Simulation summary

gas-phase dissociative electron attachment e⁻ + PhNHMe → C7H8N (SMILES C[N]c1ccccc1) + H⁻, parent molecule: N-methylaniline / B2GP-PLYP-D3(BJ)//ωB97X-D3(BJ) (remark: not checked against measurements; spin-contaminated) / 0 K thermochemical threshold energy: 3.35 eV
low-k organosilicate glass (SiCOH) with a 2:3 CH3:Si ratio (Si<sub>27</sub>C<sub>18</sub>O<sub>45</sub>H<sub>54</sub> supercell), reaction Si-O + CH3OH → Si-OCH3 + H-O of one molecule with one Si-O bond, at one 1.63 Å bond picked for a low transition state and for a low product, with the attacked Si bonded to 4 O, and the leaving O to 2 Si at an angle of 126° to the bond / r2SCAN on r2SCAN+rVV10 geometries (remark: not checked against measurements; the glass is a bond-switching model) / reactant complex energy with respect to the isolated molecule and the empty glass: -0.24 eV
gas-phase reaction B(vinyl)Cl2 → BHCl2 + C2H2 / ωB97M(2)//PBE0-D3(BJ) (remark: not checked against measurements) / reaction enthalpy at 298 K: 200.6 kJ mol⁻¹
lithium- and phosphorus-codoped wurtzite AlN, with 4.17% and 4.17% of cation sites occupied, respectively, stress-free, one quasi-random Al44Li2P2N48 cell, single domain / r2SCAN+rVV10 (remark: not checked against measurements) / piezoelectric stress coefficient e<sub>33</sub>: 1.51 C/m² / piezoelectric stress coefficient e<sub>31</sub>: -0.60 C/m² / piezoelectric stress coefficient e<sub>15</sub>: -0.30 C/m² / effective piezoelectric stress coefficient e<sub>31</sub>,f of a clamped film: -1.03 C/m²
diamond cubic Si (space group Fd-3m), La on Si's site, with the pure elements as reservoirs / rev-vdW-DF2 with HSE06 band edges (remark: not converged with the cell's size; not checked against measurements) / defect formation energy E^f for a mid-gap Fermi level: 2.39 eV / q minimizing the formation energy E<sub>f</sub>(q) at E<sub>F</sub> = E<sub>g</sub>/2 above the VBM: 0.00 e
Yb-doped tetragonal (P42/nmc) ZrO<sub>2</sub> with Yb on 18.8% of cation sites and compensating vacancies on 4.69% of O sites, stress-free, one quasi-random Zr26Yb6O61 cell / r²SCAN (remark: the same calculation in r2SCAN+rVV10 missed its lab check; the polar phase is strongly distorted; the tetragonal cell has distorted in this method; nearer to cubic than to tetragonal) / energy relative to the polar o-phase (Pca2_1): -60.1 meV per formula unit
amorphous indium-gallium oxide (1:5 In:Ga), O atom (neighbours Ga at 1.93 Å (which has 6 O), Ga at 1.99 Å (5 O), Ga at 2.16 Å (5 O), Ga at 2.20 Å (3 O); 2.96 Å from the defect) at an O vacancy holding one H (charge -1; as H on metal; the missing O was bonded to 1 In and 3 Ga; nearest metals Ga at 1.5 Å, Ga at 2.1 Å, Ga at 2.1 Å, In at 2.3 Å and In at 3.5 Å) / r2SCAN ΔSCF (remark: not checked against measurements; a learned potential made the glass; metals trap two of the electrons, and in HSE06 such forms are almost never as stable as charge +1; without the cell's charged background, about 0.2 eV higher per unit of positive charge) / O 1s core-level binding energy shift relative to the O average in the defect-free film: -0.25 eV
amorphous Al<sub>2</sub>O<sub>3</sub> on an amorphous InGaZn<sub>4</sub>O<sub>7</sub> substrate, Al atom (bonded to 4 O at 1.77 to 1.89 Å; 1.3 Å from the defect's centre; 2.1 Å into the amorphous Al2O3 from the interface) at an O vacancy with added 2 H (charge +2; 1.4 Å into the amorphous Al2O3 from the interface) in a stack / HSE06 (remark: one small model of the interface; includes a wider rearrangement of the stack) / ground-state IAO charge of Al: 1.31 e
gaseous Ru(allyl)I(CO), name: (allyl)(carbonyl)iodoruthenium / ωB97M-V//ωB97X-D3(BJ) / change in cation energy upon geometry optimization from the neutral structure: -0.34 eV / energy of the relaxed anion relative to the anion at the neutral geometry: -1.00 eV
Mg4 cluster adsorbed on the bare TiN(111) surface with Ti termination, lowest form found, unreacted with the surface / GGA-PBEsol (remark: the same calculation in r2SCAN+rVV10 missed its lab check; the program warned about an electronic state; the slab's magnetism may be an artefact) / binding energy per atom relative to isolated adatoms (positive = bound): 0.09 eV / single-atom removal energy, referenced to an isolated adatom on the surface: 0.17 eV
Mo (space group Im-3m), interstitial O at the 1/2⟨111⟩ screw dislocation, Burgers vector 1/2⟨111⟩, line along ⟨111⟩, one defect per 8.1 Å of line / GGA-PBEsol / d<sub>NN</sub>(O) in the bulk: 1.93 Å / net charge on the oxygen atom from Löwdin population analysis, in the bulk: -0.56 e
cleavage of the B–F bond of [BF<sub>3</sub>-F]⁻ by OH⁻ in water, 3 further explicit waters, etchant at 1 mol/L, direct path with no adduct / ωB97M-V/SMD//B3LYP-D4 (remark: this method missed its lab check; continuum solvation is poor at so high a charge) / activation free energy at 25 °C (largest rise from the reactants or any earlier minimum): 189.2 kJ mol⁻¹ / log₁₀(k<sub>TST</sub>/s⁻¹) per bond (25 °C, [etchant] = 1 M): -20.4 / log_10 of the per-bond second-order Eyring rate constant (M⁻¹ s⁻¹) at 25 °C in the dilute limit: -20.4
bare TiN(100) versus amorphous Al<sub>2</sub>O<sub>3</sub> with 7.2 OH per nm², initial uptake of dicarbonyl(methylcyclopentadienyl)(nitrosyl)molybdenum after the inhibitor acetic acid (100 Pa; a full layer wherever it stays), precursor at 10 Pa / transition-state theory on rev-vdW-DF2//r2SCAN+rVV10 (no better than guessing on published processes) (remark: this method missed its lab check on sticking probabilities; first steps on ideal surfaces, not a film's selectivity; one patch of a glass that a learned potential made; the slab has a lower form; this approach missed its lab check on selectivity; uptake on Al2O3 is rough; uptake on TiN(100) is rough) / decades of uptake selectivity, TiN(100) over Al<sub>2</sub>O<sub>3</sub>, at 150 °C: -11.9 / decades of uptake selectivity, TiN(100) over Al<sub>2</sub>O<sub>3</sub>, at 250 °C: -9.8 / decades of uptake selectivity, TiN(100) over Al<sub>2</sub>O<sub>3</sub>, at 350 °C: -8.5
polar orthorhombic (Pca21) HfO2 with Sc on 6.25% of the cation sites and compensating vacancies on 1.56% of the O sites, (001) film at 0% biaxial strain, one quasi-random Hf30Sc2O63 cell, single domain, axis 1 the long one and 3 along the polarization as counted from fluorite / GGA-PBEsol (remark: not checked against measurements) / stiffness coefficient C44: 85 GPa / stiffness coefficient C55: 85 GPa / stiffness coefficient C66: 122 GPa
Lu-doped InGaZnO<sub>4</sub> (R3m, 6.25% of Zn sites, 7.7×10²⁰ cm⁻³), crystal with Ga and Zn in separate layers, periodic array of neutral dopants, at the undoped r2SCAN lattice, no spin-orbit coupling / r²SCAN (remark: not checked against measurements) / electron–dopant coupling strength (RMS matrix element × cell volume, Δk = 0.60 Å⁻¹, 1.09 eV from the CB edge): 8 eV Å³
atomic S adsorbed on fluorinated monoclinic HfO2(-111), with 18.3 F per nm², coverage 0.76 per nm² / ωB97M-V//r2SCAN+rVV10 (remark: not checked against measurements; the surface is metastable, as it has a lower form; a bond of the surface opens) / ΔE<sub>ads</sub> (negative means binding): -1.02 eV